Q: What does DFT-HSE06 give for a Zn atom occupying a Sc lattice site in ordered Sc$_{0.125}$Al$_{0.875}$N in Cm (alloy with ordered site occupancies)?
A: The distance from the Zn atom to its nearest neighbour, N (charge 0) is 1.96 Å and the displacement of the Zn atom from the lattice site (charge 0) is 0.06 Å.